Simulation summary

formula, space group, system, method, remark, workfunction [eV]
B2 VTc (110), -, 6.3 Å thick film, HSE12s, -, 4.80
AuCu (11-20), R-3m, 12.7 Å thick film, r2SCAN meta-GGA, -, 4.69
RuRh4Pt4, I4/mmm, "(100) surface, 4.1 Å film", r2SCAN meta-GGA, -, 4.70
HfPd6Zn5 (010), Cmmm, 12.0 Å thick film, rev-vdW-DF2, -, 4.55
TiNi3Zn2 (10-10), P-3m1, 3.5 Å thick film, HISS, -, 3.50
Pt5PdCu4 (110), P4/mmm, 7.7 Å thick film, r²SCAN+SOC, -, 5.23
Ir4Co, -, "(0001) slab, ~11 Å thick ({111} of the parent cubic lattice), outermost Ir replaced by Pt", HSE06 hybrid DFT, doubtful, 5.57
Y3Au2Zn, P4/mmm, "(110) surface, 5.0 Å film", MGGAC, -, 3.48
TiTa (100), P4/nmm, 14.7 Å thick film, DFT (PBEsol), -, 3.65
MgIr2In (110), Fm-3m, 4.5 Å thick film, DFT (PBEsol), -, 3.76
TiNbGe (100), P4/nmm, 10.8 Å thick film, r2SCAN meta-GGA, -, 3.95
TiMo2NbC4, C2/m, "(010) surface, 7.7 Å film", vdW-DF3-opt2, -, 4.36
Ni4Al (001), I4/m, 7.1 Å thick film, r²SCAN+rVV10, -, 4.89
Co3AgCu3 (11-20), R3m, 5.1 Å thick film, DFT-LDA, -, 4.37
EuNiSi2, Cmcm, "(001) surface, 4.0 Å film", PBEsol+U+SOC, not the ground state, 3.70
CsFeGaF6 (11-20), P312, 10.8 Å thick film, DFT-LDA, -, 3.84
Ag8Cu, -, "(100) film, about 9 Å thick ({731} on the underlying cubic axes), with Pd for the outermost Ag", WC, -, 4.46
NbPt3, -, "(100) slab, around 9 angstroms thick, outermost platinum swapped out for nickel", r2SCAN meta-GGA, -, 4.48
YZn3 (001), Pnma, 5.0 Å thick film, r2SCAN meta-GGA, -, 3.22
Co2AlGe2, -, "(0001) slab, roughly 9 angstroms thick, using the ordered phase's crystallographic axes, outermost germanium atoms replaced by silicon", r2SCAN meta-GGA, -, 5.03
La2C2O, -, "(010) slab, roughly 9 angstroms thick, using the ordered phase's crystallographic axes, outermost carbon atoms replaced by silicon", HISS, -, 3.26
Ti2CoGa3, P63/mmc, "(10-10) surface, 4.3 Å film", DFT (PBEsol), -, 3.91
Hf4PdCu (110), P4/mmm, 9.0 Å thick film, DFT (PBEsol), -, 3.89
Pd6Zn2B, -, "(111) slab, roughly 9 angstroms thick, using the ordered phase's crystallographic axes, outermost palladium atoms replaced by nickel", vdW-DF-cx, -, 4.63